First-principles data

With ωB97M-V//ωB97X-D3(BJ), we obtain for gaseous GeMe2F2 (name: difluorodimethylgermane) (remark: not checked against measurements; the ion is at best metastable; a dipole-bound anion wouldn't show in this basis) an adiabatic electron affinity EA_ad of -0.21 eV.

With r2SCAN-D4//ωB97X-D3(BJ), we obtain for gaseous Hf(NH2)(NMe2)3 (name: amidotris(dimethylamido)hafnium) (remark: not checked against measurements; the ion is at best metastable) an adiabatic electron affinity EA_ad of -0.60 eV and a vertical electron detachment energy of the anion of 0.49 eV.

With ωB97M-V//ωB97X-D3(BJ), we obtain for gaseous BMe(NMe2) (name: (dimethylamido)(methyl)boron) (remark: not checked against measurements; more diffuse functions might bind the anion more; the ion is at best metastable) an adiabatic electron affinity EA_ad of -0.07 eV and a vertical electron detachment energy of the anion of 0.14 eV.

With r2SCAN-D4//ωB97X-D3(BJ), we obtain for gaseous CF3CF=CH2 (name: 2,3,3,3-tetrafluoropropene) (remark: this method's mean absolute error is over its lab check's limit; the ion is at best metastable) an adiabatic electron affinity EA_ad of -0.24 eV.

With CCSD(T)//ωB97X-D3(BJ), we obtain for gaseous SiH2FI (name: fluoroiodosilane) (remark: not checked against measurements) an adiabatic electron affinity EA_ad of 0.39 eV and a vertical electron detachment energy of the anion of 2.29 eV.

With ωB97M-V//ωB97X-D3(BJ), we obtain for gaseous CH3C(CH2)CCH2 (remark: not checked against measurements) an adiabatic electron affinity EA_ad of 0.77 eV.

With ωB97M-V//ωB97X-D3(BJ), we obtain for gaseous SiH2Me (name: dihydrido(methyl)silicon) an adiabatic electron affinity EA_ad of 1.17 eV.

With ωB97M-V//ωB97X-D3(BJ), we obtain for gaseous HOPO2OH (remark: not checked against measurements) an adiabatic electron affinity EA_ad of 4.20 eV.

Calculations on gaseous Cu(nacnac)(CO) (name: carbonyl(N,N'-dimethyl-2,4-pentanediiminato)copper) with r2SCAN-D4//ωB97X-D3(BJ) (remark: not checked against measurements; more diffuse functions might bind the anion more; the ion is at best metastable) yield an adiabatic electron affinity EA_ad of -0.12 eV and a vertical electron detachment energy of the anion of 0.11 eV.

Calculations on gaseous SbH(SH) (name: hydrido(sulfanyl)antimony) with ωB97M-V//ωB97X-D3(BJ) (remark: not checked against measurements) yield an adiabatic electron affinity EA_ad of 1.51 eV.

With ωB97M-V//ωB97X-D3(BJ), we obtain for gaseous ZnMe(NEt2) (name: (diethylamido)(methyl)zinc) (remark: not checked against measurements; the ion is at best metastable) an adiabatic electron affinity EA_ad of -0.46 eV and a vertical electron detachment energy of the anion of 0.58 eV.

With B2GP-PLYP-D3(BJ)//ωB97X-D3(BJ), we obtain for gaseous C2H5 (name: ethyl radical) (remark: more diffuse functions might bind the anion more; the ion is at best metastable) an adiabatic electron affinity EA_ad of -0.34 eV.

Calculations on gaseous ZnEt2(OMe2) (name: (dimethyl ether)diethylzinc) with r2SCAN-D4//ωB97X-D3(BJ) (remark: not checked against measurements; more diffuse functions might bind the anion more; the ion is at best metastable; a dipole-bound anion wouldn't show in this basis) yield an EA_ad (anion is a loosely bound fragment complex) of -0.41 eV.

Calculations on gaseous In(OMe) (name: methoxoindium) with r2SCAN-D4//ωB97X-D3(BJ) (remark: not checked against measurements; more diffuse functions might bind the anion more) yield an adiabatic electron affinity EA_ad of 0.28 eV and a vertical electron detachment energy of the anion of 0.34 eV.

Calculations on gaseous ZnMe(SiMe3) (name: methyl(trimethylsilyl)zinc) with B2GP-PLYP-D3(BJ)//ωB97X-D3(BJ) (remark: not checked against measurements; the ion is at best metastable) yield an adiabatic electron affinity EA_ad of -0.32 eV and a vertical electron detachment energy of the anion of 0.20 eV.

With B2GP-PLYP-D3(BJ)//ωB97X-D3(BJ), we obtain for gaseous Ta(NtBu)(NEt2)3 (name: (tert-butylimido)tris(diethylamido)tantalum (TBTDET)) (remark: not checked against measurements; the ion is at best metastable) an adiabatic electron affinity EA_ad of -0.55 eV and a vertical electron detachment energy of the anion of 0.44 eV.

With CCSD(T)//ωB97X-D3(BJ), we obtain for gaseous GaH2(NEt2) (name: (diethylamido)dihydridogallium) (remark: not checked against measurements; the ion is at best metastable) an adiabatic electron affinity EA_ad of -0.04 eV and a vertical electron detachment energy of the anion of 0.75 eV.

Calculations on gaseous TeOF3 (name: trifluorooxotellurium) with CCSD(T)//ωB97X-D3(BJ) yield an adiabatic electron affinity EA_ad of 4.78 eV.

With r2SCAN-D4//ωB97X-D3(BJ), we obtain for gaseous AlH3(OMe2) (name: (dimethyl ether)trihydridoaluminium) (remark: not checked against measurements; the ion is at best metastable; a dipole-bound anion wouldn't show in this basis) an EA_ad (anion is a loosely bound fragment complex) of -0.25 eV.

Calculations on gaseous AlMe2Br (name: bromodimethylaluminium) with r2SCAN-D4//ωB97X-D3(BJ) (remark: not checked against measurements) yield an adiabatic electron affinity EA_ad of 0.56 eV and a vertical electron detachment energy of the anion of 1.47 eV.

With ωB97M-V//ωB97X-D3(BJ), we obtain for gaseous C4H7O2 (SMILES [CH]1COCCO1) (remark: not checked against measurements) an adiabatic electron affinity EA_ad of 0.33 eV.

Calculations on gaseous CH2ClBr (name: bromochloromethane) with B2GP-PLYP-D3(BJ)//ωB97X-D3(BJ) (remark: not checked against measurements) yield an EA_ad (anion is a loosely bound fragment complex) of 0.93 eV.

With r2SCAN-D4//ωB97X-D3(BJ), we obtain for gaseous SnH3Me (name: trihydrido(methyl)tin) (remark: not checked against measurements; the ion is at best metastable) an adiabatic electron affinity EA_ad of -0.41 eV and a vertical electron detachment energy of the anion of 0.95 eV.

With ωB97M-V//ωB97X-D3(BJ), we obtain for gaseous (CH3)2NC(N)NCH(CH3)2 (remark: not checked against measurements) an adiabatic electron affinity EA_ad of 1.92 eV.